Computed values

Task: estimate the DFT (r2SCAN) result for Rh₆LaP₄ (P-6m2, hexagonal).
Answer: interband ε2 (3 eV) 15 and interband ε2 (5 eV) 11

Q: What does DFT (r2SCAN) give for Ga₁₂Pd₆Ca (R-3m, rhombohedral)?
A: The interband ε2 (0.5 eV) is 76, the interband ε2 (0.75 eV) is 56, the interband ε2 (1 eV) is 57, the interband ε2 (1.25 eV) is 46, the interband ε2 (1.5 eV) is 36 and the interband ε2 (2 eV) is 31.

Q: What does DFT (r2SCAN) give for Nb₅Ta₂Ti (I4/mmm, tetragonal)?
A: The interband ε2 (3 eV) is 18 and the interband ε2 (5 eV) is 19.

Q: What does DFT (r2SCAN) give for Au₆CuBa₂Si (R-3m, rhombohedral)?
A: The interband ε2 (3 eV) is 7.6 and the interband ε2 (5 eV) is 5.3.

Q: What does DFT (r2SCAN) give for Zr6Zn5Al (Immm)?
A: The interband ε2 (0.5 eV) is 30, the interband ε2 (0.75 eV) is 31, the interband ε2 (1 eV) is 25, the interband ε2 (1.25 eV) is 23, the interband ε2 (1.5 eV) is 23 and the interband ε2 (2 eV) is 30.

Q: What does DFT (r2SCAN) give for Zn₃Ca₂Sr₂Si₅ (P-6m2, hexagonal)?
A: The interband ε2 (3 eV) is 13 and the interband ε2 (5 eV) is 7.4.

Task: estimate the r²SCAN+rVV10 result for GeTeSe (P2₁/m, monoclinic).
Answer: interband ε2 (3 eV) 15 and interband ε2 (5 eV) 9.0

Q: What does DFT (r2SCAN) give for Hf5Rh4Pd (P4/mmm)?
A: The interband ε2 (0.5 eV) is 88, the interband ε2 (0.75 eV) is 44, the interband ε2 (1 eV) is 18, the interband ε2 (1.25 eV) is 12, the interband ε2 (1.5 eV) is 11 and the interband ε2 (2 eV) is 6.7.

Q: What does DFT (r2SCAN) give for ZnNb₂ (P4₂/mnm, tetragonal)?
A: The interband ε2 (0.5 eV) is 139, the interband ε2 (0.75 eV) is 78, the interband ε2 (1 eV) is 57, the interband ε2 (1.25 eV) is 46, the interband ε2 (1.5 eV) is 39 and the interband ε2 (2 eV) is 26.

Task: estimate the DFT (r2SCAN) result for SnAlZr₄N₂ (P-6m2, hexagonal).
Answer: interband ε2 (3 eV) 15 and interband ε2 (5 eV) 7.4

Q: What does DFT (r2SCAN) give for Li₂As (P-62c, hexagonal)?
A: The interband ε2 (0.5 eV) is 2.5, the interband ε2 (0.75 eV) is 2.5, the interband ε2 (1 eV) is 3.4, the interband ε2 (1.25 eV) is 3.2, the interband ε2 (1.5 eV) is 2.1 and the interband ε2 (2 eV) is 4.2.

Q: What does DFT (r2SCAN) give for BaCu2Al5 (Immm)?
A: The interband ε2 (3 eV) is 19 and the interband ε2 (5 eV) is 4.3.

Q: What does DFT (r2SCAN) give for AlGa₂ZnCa (I-4m2, tetragonal)?
A: The interband ε2 (3 eV) is 22 and the interband ε2 (5 eV) is 6.0.

Task: estimate the DFT (r2SCAN) result for Ga₄IrRh₂Ca (R-3m, rhombohedral).
Answer: interband ε2 (0.5 eV) 31, interband ε2 (0.75 eV) 37, interband ε2 (1 eV) 26, interband ε2 (1.25 eV) 22, interband ε2 (1.5 eV) 19 and interband ε2 (2 eV) 20

Task: estimate the DFT (r2SCAN) result for IrCuGaAl (Cmme).
Answer: interband ε2 (0.5 eV) 0.12, interband ε2 (0.75 eV) 2.0, interband ε2 (1 eV) 4.7, interband ε2 (1.25 eV) 11, interband ε2 (1.5 eV) 16 and interband ε2 (2 eV) 26

Task: estimate the DFT (r2SCAN) result for Ni₄Sc₃Ge₂Si₂ (Immm, orthorhombic).
Answer: interband ε2 (0.5 eV) 28, interband ε2 (0.75 eV) 22, interband ε2 (1 eV) 25, interband ε2 (1.25 eV) 27, interband ε2 (1.5 eV) 26 and interband ε2 (2 eV) 21